DFT results

HfO2 (amorphous, 6.7 surface F per nm²), reaction [C4H9S]* + Ru(tmm)(CO)3 → [C4H9S]Ru(tmm)(CO)2* + CO (Ru(tmm)(CO)3 = tricarbonyl(trimethylenemethane)ruthenium) at a full inhibitor layer of butanethiol (bound by BuSH + F* → C4H9S* + HF; 4.2 per nm²), surface cell area 1.19 nm² | HSE06-D3(BJ)//r2SCAN+rVV10 (remark: not checked against measurements; an unconfirmed saddle; one patch of a glass that a learned potential made; the slab has a lower form) | apparent barrier (transition state vs. separated reactants) 1.65 eV | reaction barrier from the adsorbed state 2.33 eV